Computed values

## Ga<sub>4</sub>PAsSb<sub>2</sub> (P3m1), neutral Ga antisite on the P site, 32-atom host supercell
DFT-PBEsol results
average displacement of first-nearest-neighbor atoms away from the defect site: 0.002 Å
greatest distance moved by any host atom: 0.065 Å

## Mg<sub>4</sub>CdZnAs<sub>4</sub> (P1)
DFT-PBEsol results
cell parameter a: 4.196 Å
b lattice parameter: 6.728 Å
unit-cell edge length c: 7.294 Å

## hexagonal LaCl<sub>3</sub> (P6<sub>3</sub>/m), S on the Cl site, 1 in every 18 substituted
DFT-PBEsol results
remark: doubtful: it includes the strain energy of another functional's geometry
substitution energy: 2.86 eV

## Hg<sub>5</sub>Se<sub>2</sub>Te<sub>3</sub>(100) surface (C2), film thickness 20.5 Å
DFT-PBE results
surface energy: 0.20 J m-2